{"compound": "La-doped rutile TiO2 with 2 La replacing Ti and 1 O vacancy per 8 formula units", "system": "(110) film strained to lattice-match SnO2, minimum-energy configuration among those sampled, P1 space group", "method": "PBEsol", "remark": "not checked against measurements; the rutile cell is probably only metastable; the rutile cell is partly reconstructed; for one orientation of the dopants; the film keeps a shear from its dopants' order", "basal-parameter misfit strain imposed on the film plane (+ tensile, − compressive) [%]": -5.77, "in-plane misfit strain from the c lattice constant (tensile positive) [%]": 6.65}